I1 K1 Mo1 O6 (space group #14) was studied in r2SCAN, where its centre of the most intense infrared absorption band equals 633 cm⁻¹, its I<sub>IR</sub> of the strongest band equals 2345 km/mol, its total infrared intensity equals 6851 km/mol and its highest polar LO phonon frequency equals 970 cm⁻¹.

Within r2SCAN+U+rVV10 and HSE06, Fe(H<sub>2</sub>PO<sub>4</sub>)<sub>2</sub>·2H<sub>2</sub>O (space group #14) is found to have a centre of the most intense infrared absorption band of 3050 cm⁻¹, an I<sub>IR</sub> of the strongest band of 5123 km/mol, a total infrared intensity of 27433 km/mol and a highest polar LO phonon frequency of 3411 cm⁻¹.

F4 O1 Re1 (space group #15) was studied in r2SCAN+rVV10 and HSE06, where its centre of the most intense infrared absorption band equals 662 cm⁻¹, its I<sub>IR</sub> of the strongest band equals 191 km/mol, its total infrared intensity equals 1225 km/mol and its highest polar LO phonon frequency equals 1132 cm⁻¹.

Ag2 O2 Pb1 (space group #15) was studied in r2SCAN, where its centre of the most intense infrared absorption band equals 294 cm⁻¹, its I<sub>IR</sub> of the strongest band equals 761 km/mol, its total infrared intensity equals 2427 km/mol and its highest polar LO phonon frequency equals 534 cm⁻¹.

Within r2SCAN, Ba1 O12 Sr2 Y6 (space group #174) is found to have a centre of the most intense infrared absorption band of 267 cm⁻¹, an I<sub>IR</sub> of the strongest band of 5551 km/mol, a total infrared intensity of 17341 km/mol and a highest polar LO phonon frequency of 614 cm⁻¹.

Ba3 O12 Sn4 Sr1 (space group #47) was studied in r2SCAN, where its centre of the most intense infrared absorption band equals 247 cm⁻¹, its I<sub>IR</sub> of the strongest band equals 2459 km/mol, its total infrared intensity equals 15873 km/mol and its highest polar LO phonon frequency equals 755 cm⁻¹.

O7 Sc2 Ti2 (space group #12) was studied in r2SCAN, where its centre of the most intense infrared absorption band equals 660 cm⁻¹, its I<sub>IR</sub> of the strongest band equals 2510 km/mol, its total infrared intensity equals 16157 km/mol and its highest polar LO phonon frequency equals 998 cm⁻¹.

Within r2SCAN+rVV10 and r2SCAN, AuInSe2 (space group I-42m) is found to have a centre of the most intense infrared absorption band of 177 cm⁻¹, an I<sub>IR</sub> of the strongest band of 172 km/mol, a total infrared intensity of 404 km/mol and a highest polar LO phonon frequency of 239 cm⁻¹.

Within r2SCAN+rVV10 and r2SCAN, TeO3 (space group C2/m) is found to have a centre of the most intense infrared absorption band of 552 cm⁻¹, an I<sub>IR</sub> of the strongest band of 714 km/mol, a total infrared intensity of 2258 km/mol and a highest polar LO phonon frequency of 726 cm⁻¹.

Within r2SCAN, Ba3 Ca1 O9 Sb2 (space group #164) is found to have a centre of the most intense infrared absorption band of 250 cm⁻¹, an I<sub>IR</sub> of the strongest band of 2434 km/mol, a total infrared intensity of 11571 km/mol and a highest polar LO phonon frequency of 762 cm⁻¹.

Within r2SCAN+rVV10 and HSE06, F2 O1 Ru1 (space group #71) is found to have a centre of the most intense infrared absorption band of 727 cm⁻¹, an I<sub>IR</sub> of the strongest band of 14400 km/mol, a total infrared intensity of 15428 km/mol and a highest polar LO phonon frequency of 992 cm⁻¹.

F1 O1 Ru1 (space group #84) was studied in r2SCAN and HSE06, where its centre of the most intense infrared absorption band equals 425 cm⁻¹, its I<sub>IR</sub> of the strongest band equals 667 km/mol, its total infrared intensity equals 1410 km/mol and its highest polar LO phonon frequency equals 758 cm⁻¹.

Within r2SCAN, Ag3 Cu3 P2 S8 (space group #1) is found to have a centre of the most intense infrared absorption band of 481 cm⁻¹, an I<sub>IR</sub> of the strongest band of 998 km/mol, a total infrared intensity of 3767 km/mol and a highest polar LO phonon frequency of 527 cm⁻¹.

Within r2SCAN+U and HSE06, h-MnScO<sub>3</sub> is found to have a centre of the most intense infrared absorption band of 354 cm⁻¹, an I<sub>IR</sub> of the strongest band of 1582 km/mol, a total infrared intensity of 5194 km/mol and a highest polar LO phonon frequency of 789 cm⁻¹.

Bi1 S6 Sc3 (space group #11) was studied in r2SCAN, where its centre of the most intense infrared absorption band equals 169 cm⁻¹, its I<sub>IR</sub> of the strongest band equals 1297 km/mol, its total infrared intensity equals 8912 km/mol and its highest polar LO phonon frequency equals 385 cm⁻¹.

Within r2SCAN+rVV10 and r2SCAN, Ba2 Bi2 Ca2 Se1 (space group #139) is found to have a centre of the most intense infrared absorption band of 71 cm⁻¹, an I<sub>IR</sub> of the strongest band of 436 km/mol, a total infrared intensity of 1812 km/mol and a highest polar LO phonon frequency of 342 cm⁻¹.